Crystal	Symmetry	System	Functional	Result
Ga3AlSe3S	P3m1	at 1.5 GPa	HSE06+D3(BJ)	calculated smallest direct gap 2.220 eV; median energy of the optical transitions 6.027 eV
Ag2NiAl4	R-3m	-	PBEsol	bulk modulus 114 GPa
orthorhombic PtNi5Si6	Pmm2	-	WC	volume 11.9 Å³/atom
RbCsSc2S4	P-6m2	-	DD-RSH-CAM	calculated smallest direct gap 4.105 eV